1. one Ge atom filling a single W vacancy 3.1 Å beneath the Si-terminated (112) facet of tetragonal-phase WSi2: BEEF-vdW on rescaled rev-vdW-DF2 geometries (remark: the same calculation in rev-vdW-DF2 missed its lab check on pure metals; metastable, as a structure with a displaced host atom lies lower) E_f(Ge_W) with respect to solid Ge and W 3.47 eV, segregation energy relative to the equivalent site 5.1 Å below the surface (negative if this site is favored) -0.64 eV